Calculated properties

compound; space group; case; theory; electron affinity (EA) [eV]
C9H7AgBF4N7; P21/m; (001) surface, ending in 2 F over B, from the bulk band edges; r2SCAN+rVV10; 4.35